1. ZrNbFe2Co2 (Imm2): r2SCAN (remark: doubtful) magnetization M 0.8 μ_B/atom
2. Co2P2O7 (cobalt pyrophosphate) (#14), (0 1 0) facet, 9.7 Å thick film: PBEsol (remark: not the ground state) magnetization M 0.5 μ_B/atom